DFT results

Within r²SCAN+D3(BJ), Y2H2SOSe2 (Pm) is found to have a calculated electronic band gap of 2.04 eV.
Within MS1, VSi2C3 (P3m1) is found to have an E_f of 0.00 eV atom⁻¹.
Within HSE, Hf4AsGeN2 (P-6m2) (on the lattice of Hf4AuGeN2) is found to have a D(E) averaged from about 0.2 eV below to about 0.2 eV above EF of 0.294 states/eV per atom.
AlB5N6 (P3m1) (at 10 GPa) was studied in GGA-PBEsol, where its lowest q = 0 optical phonon frequency ν_opt (minus sign if imaginary) equals 150.4 cm⁻¹, its direction-averaged lattice contribution to the thermal conductivity at 300 K equals 272.8 W m-1 K-1, its phonon thermal conductivity perpendicular to the c-axis at 300 K equals 356.9 W m-1 K-1 and its average κL at 300 K (isotopically pure) equals 343.7 W m-1 K-1.